| Formula | Symmetry | Theory | Calculated VBM–CBM gap [eV] | measured |
|---|---|---|---|---|
| SiC | P-3m1 | HSE06 | 1.19 | SiC (phase not stated): band gap 2.86 eV (298 K, one of two polymorphs) |
| CaAg2O4 | C2/c | HSE06 | 2.31 | - |
| VCuKRbSe4 | P2/c | HSE06 | 1.57 | - |
| SnCdTe2 | R3m | HSE06+D3 | 1.06 | - |
| InSiO6As | C2 | HSE06 | 4.83 | - |
| Al26LuB54 | R-3m | PBEsol | 0.00 | - |
| In2AsTe | P-3m1 | HSE06 | 0.76 | - |
| TiFeSr2O6 | I4/m | HSE06 | 1.19 | - |